HSE06 on r2SCAN geometries run on melt-quenched amorphous InGaZnO₄ (quench rate 3 K/ps), O atom (bonded to 1 In, 2 Ga and 1 Zn; to 1 In, 1 Ga and 2 Zn without the defect; 3.15 Å from the defect) at an O vacancy (charge +2; the missing O was bonded to 2 In and 1 Ga; nearest metals Ga at 2.3 Å, In at 2.5 Å, Zn at 2.6 Å, In at 2.9 Å and Zn at 3.2 Å) (remark: such values missed their lab check; a learned potential made the glass; includes a lasting rearrangement of the glass) finished: C_Q(¹⁷O) = 2.92 MHz
LAK ΔSCF on r2SCAN geometries run on amorphous In-Ga-O with In:Ga = 2:1, Ga atom (with a share of the trapped electrons; neighbours O at 1.86, 1.88 and 1.89 Å; nearest metal In at 2.86 Å; 1.56 Å from the defect) at an O vacancy (charge 0; the missing O was bonded to 2 In and 1 Ga; nearest metals Ga at 1.6 Å, In at 1.9 Å, In at 2.6 Å, Ga at 3.1 Å and In at 3.6 Å) (remark: not checked against measurements; a learned potential made the glass) finished: E_B(Ga 2p) − ⟨E_B(Ga 2p, defect-free film)⟩ = -0.61 eV
harmonic transition-state theory on r2SCAN+rVV10//rev-vdW-DF2 run on the reaction SiF4* → SiF3* + F* on Si-terminated IrSi(011) (axes b < a < c) precovered with 5.1 Cl per nm², 1.57 nm² cell (remark: the same calculation in rev-vdW-DF2 missed its lab check on clean surfaces' barriers; the layer rearranges into a higher form than its reference, and a lower one may exist) finished: log₁₀ of the forward rate constant k_f (s⁻¹) at 200 °C = -2.6, log₁₀ of the forward rate constant k_f (s⁻¹) at 300 °C = -0.2, log₁₀ of the forward rate constant k_f (s⁻¹) at 400 °C = 1.5, log10 of the reverse rate constant in s⁻¹ at 300 °C, per site at unit coverages = 1.0, log10 of the reactive uptake coefficient at 300 °C, excluding site blocking by the layer = -13.0
r2SCAN+rVV10 run on α-cristobalite SiO2(101) with 4.9 single silanols per nm², band of the Si-O stretch of OH bonded to Si (mixed with the bend of OH bonded to Si; motion of the slab's own bonds; 5 modes per cell) at the reacting site before the step O-H* + BCl3 → O-BCl2* + HCl, 1.6 nm² cell finished: mean bond length ⟨r⟩ of the stretching bonds = 1.630 angstrom, interatomic force constant along the bond axis, from the Cartesian Hessian = 26.4 eV/Å², weight of the assigned motion in the band = 51 %
r2SCAN+rVV10 on r2SCAN geometries run on titanium mononitride (Fm-3m, #225), cleavage fracture on a (100) plane decorated with Si_Ti substitutional defects, 2.79 Si/nm² (1 per 4 in-plane primitive cells), charge-neutral cell, cleaved between planes 2.12 Å apart, Ti and N in the outermost layer of both faces (remark: not checked against measurements) finished: E_seg per Si atom (bulk → relaxed cleavage surface, negative values weaken cohesion) = 0.06 eV, relative change in relaxed work of separation with respect to the pure crystal = 0.8 %, ideal work of separation to form two relaxed surfaces = 3.61 J m⁻²
r2SCAN+rVV10 run on otherwise adsorbate-free InP(001)-2×4 with cation–anion mixed dimers, reaction AsH2C(CH3)3(g) + Cl* → AsHC(CH3)3* + HCl(g) (exchange with a surface group; the molecule's H atom bonds to the surface group's Cl atom, and the rest of the molecule stays on the surface) at a surface In atom, adsorbate on an adjacent P: H, cell area: 2.77 nm² finished: out-of-plane dipole moment change per cell from the starting surface to the transition state (outward positive) = 0.88 e Å, change in outward dipole moment per cell from the pre-reaction to the post-reaction surface (any gaseous product removed) = 1.25 e Å
optB88-vdW on rev-vdW-DF2 geometries run on bare NiAl(110), ordered monolayer of the thiol C11H24S (R-SH → RS* + ½ H2, R = undecyl) (remark: not checked against measurements; a small difference, which magnifies errors) finished: energy change per molecule added on taking the packing density from 3.46 to 4.33 per nm² (negative if energy is released) = -2.1 eV
r2SCAN ΔSCF on r2SCAN+rVV10 geometries run on bare GaN(10-10) surface, surface Ga atom (bonded to 3 N, and to F of the adsorbate; 0.1 Å below the adsorbate-free surface's top heavy atom) beside intact adsorbed BF3, θ = 1.01 nm⁻² (remark: its lab check passed, but had no case like this; partly dissociated, with a bond stretched by over 18%) finished: ΔBE(Ga 2p3/2) vs. the substrate peak = 0.47 eV, initial-state contribution to the substrate-referenced gallium 2p3/2 binding-energy shift = 0.12 eV, final-state relaxation term in BE(Ga 2p3/2) − BE(substrate Ga 2p3/2) = 0.35 eV
HSE06 ΔSCF on r2SCAN geometries run on monoclinic HfO2 (P21/c), S on O's site next to Sc on Hf's site, charge -1, on the O site with 3 Hf at 2.04 to 2.14 Å, atom: S with 1 Sc at 2.35 Å, 4 Hf at 2.37 to 3.15 Å and 8 O at 2.72 to 3.03 Å, part of the defect (remark: such values missed their lab check, which had only other elements) finished: S 2p core-level shift with respect to S_O in the 0 charge state = -0.44 eV
transition-state theory on PBEsol run on a single Au adatom at a close-packed step of Nb(110) (remark: the same calculation in r2SCAN+rVV10 missed its lab check on barriers) finished: rate constant k(25 °C) per path for descent of the step by hopping = 4900 s⁻¹, rate constant k(100 °C) per path for descent of the step by hopping = 220000 s⁻¹, rate constant k(250 °C) per path for descent of the step by hopping = 1.8e+07 s⁻¹, rate constant k(400 °C) per path for descent of the step by hopping = 2e+08 s⁻¹
ωB97M(2) with measured sublimation enthalpies run on reaction Cu(hfac)(cod)(g) + SiH4(g) → Cu(s) + SiH3OC(CF3)(CHC(CF3)(O))(g) + cod(g) + 1/2 H2(g), cod: 1,5-cyclooctadiene, hfac: hexafluoroacetylacetonate (remark: the same calculation in ωB97M-V missed its lab check) finished: heat of reaction at 298 K (ΔH) = 0.09 eV
r2SCAN on HSE06 geometries run on HZO (Pc, #7), pair made of hafnium-site tantalum and zirconium-site yttrium, polar orthorhombic phase, Hf and Zr in alternate (001) planes, charge -1, spin 1/2, about C1 symmetry, nucleus: Zr with 7 O at 2.05 to 2.25 Å, 3.46 Å from the atom with the most spin (remark: hardly checked against measurements for such a metal; the isotropic part lacks core polarization; in a test radical the isotropic part was over 25% off the all-electron value) finished: ⁹¹Zr anisotropic hyperfine coupling constant b (A∥ = a + 2b) = -0.57 MHz
RPBE ΔSCF on r2SCAN+rVV10 geometries run on clean Pd(111), C atom (in C2H6N; bonded to 3 H and N; one of 2 alike) of the adsorbed product of the step Ti(NMe2)4 → Ti(NMe2)3* + NMe2*, θ = 0.95 nm⁻² (remark: its lab check passed, but had no case like this; the product may have lower forms) finished: C 1s binding energy (referenced to the Fermi level, calibrated to one measured line) = 284.97 eV
RPBE ΔSCF on r2SCAN+rVV10 geometries run on bare Ir(111), C atom (bonded to H and 2 C, and to Ir of the surface; C-C 1.44 to 1.48 Å, C-surface Ir 2.21 Å) of intact adsorbed (1,3-cyclohexadiene)(methylcyclopentadienyl)iridium, coverage 0.98 per nm² (remark: not checked against measurements; partly dissociated, with a bond stretched by over 18%) finished: core-level C 1s binding-energy shift (relative to C bonded to H, 2 C and Ir in gaseous Ir(MeCp)(chd), 1.42, 1.43 and 2.27 Å from its heavy neighbours, after adding the adsorbate-free surface's work function) = -0.44 eV
PBE0-D3(BJ)//ωB97X-D3(BJ) run on gas-phase dissociative ionization e⁻ + Sn(NMe2)2 → Sn(NMe2) + NMe2⁺ (rearranged) + 2 e⁻ (remark: not checked against measurements) finished: thermochemical threshold at 0 K = 8.30 eV
ωB97M-V//r2SCAN+rVV10 run on Hf(NMe2)4 adsorbed on bare anatase TiO2(001), coverage 0.78 per nm², reacted: split into HfC6H18N3 (on O and Ti) and C2H6N (on Ti), 1 Hf-N bond opened (remark: not checked against measurements; the real surface's reconstruction is left out; the surface is metastable, as it has a lower form; other products may be lower) finished: reactive adsorption energy from the gas (negative if exothermic) = -5.47 eV
r2SCAN+rVV10 run on bilayer of GaSe-type Ga2SSe (Se-Ga-Ga-S from the bottom) on PtSe2 in AbC CbbC stacking, stacking written from the bottom layer up, anion sites capitalized, lattice mismatch fully accommodated by strain (remark: not checked against measurements) finished: energy relative to AbC AccA stacking = 72.77 meV per unit cell, interlayer distance between facing atomic planes = 3.891 angstrom, electrostatic potential difference (vacuum above minus vacuum below) = -154.1 mV
r2SCAN+rVV10//rev-vdW-DF2 run on the reaction Ru(cymene)(tmm)* → Ru(tmm)* + cymene* on Ru(0001) precovered with 10.1 H per nm², 1.59 nm² cell, cymene: p-cymene, tmm: trimethylenemethane (remark: the same calculation in rev-vdW-DF2 missed its lab check on clean surfaces' barriers; the search may have missed a lower arrangement of the layer; DFT didn't follow the whole path) finished: barrier height from the adsorbed reactant to the transition state = 1.02 eV
r2SCAN + T-matrix run on c-boron nitride, nitrogen-site oxygen, charge state +1 (remark: not checked against measurements; the defect's scattering is probably a little low; a charged defect's resonance can depend on the cell's size) finished: first (lowest) phonon-scattering resonance frequency, from phase shifts, whether sharp or broad = 17 THz
r2SCAN+rVV10 on r2SCAN geometries run on clean Ge(100)-p(2×2) buckled-dimer surface after addition of 12.5 F atoms per nm², recoil ejection of GeF from the surface, GeF pushed outward along the surface normal as a whole, 2 Ge-Ge and 2 Ge-F bonds to the substrate, Ge 1.73 Å under the highest atom, 1.28 nm² surface cell, 0 K (remark: the same calculation in r2SCAN missed its lab check on differences between elements' cohesive energies) finished: frozen-geometry removal energy E_rem of neutral GeF = 5.37 eV
LAK with a full core hole on r2SCAN geometries run on amorphous In-Ga-O with In:Ga = 1:2, O atom (neighbours Ga at 1.80 Å (which has 4 O), Ga at 1.85 Å (4 O), In at 2.39 Å (6 O)), sample 6, generated by quenching, no defect introduced, smeared by 1 eV, energy axis anchored to the peak position measured for ZnO (remark: such values missed their lab check; a learned potential made the glass) finished: oxygen K-edge XAS onset (0.25 Mb cross-section threshold) = 532.22 eV, spectral centroid E_c of the oxygen K-edge absorption in the range 528 to 548 eV = 538.30 eV, O K-edge NEXAFS peak position (1st of 3) = 534.5 eV, E_peak (O K-edge XAS, 2nd of 3 peaks) = 541.8 eV, O K-edge XANES peak position (peak 3 of 3) = 545.3 eV
ωB97X-D3(BJ) run on product complex of the gas-phase protolysis Ta((CH3)3CN)(N(CH3)2)3 + HCOOH → Ta((CH3)3CN)(N(CH3)2)2(HCOO) + HN(CH3)2, spin-zero state finished: H-N internuclear distance for the bond formed in going from reactants to products = 1.02 angstrom, Mayer bond index of the H-N bond that the reaction creates = 0.94
HSE06+rVV10 on r2SCAN+rVV10 geometries run on Ca adatom on free-standing 1L 1H-WSe₂ with a WSe6 nanopore (one W and all six Se bonded to it absent) (remark: not checked against measurements; the empty opening is metastable; leaving the opening costs more) finished: ΔE‡ for passage through the sheet, relative to the landing site = 0.08 eV
PBEsol on HSE06 geometries run on ZB gallium(III) arsenide, pair made of gallium on the arsenic site and arsenic-site sulfur, charge +1, spin 1, about Cs symmetry, nucleus: As with 4 Ga at 2.45 to 2.47 Å, 4.02 Å from the atom with the most spin, mean of 2 alike (remark: the ground state is unsure; the isotropic part lacks core polarization; in a test radical the isotropic part was over 25% off the all-electron value) finished: Fermi contact hyperfine constant of ⁷⁵As = 16.1 MHz, b(⁷⁵As) (anisotropic hf term, A∥ = a + 2b) = 10.8 MHz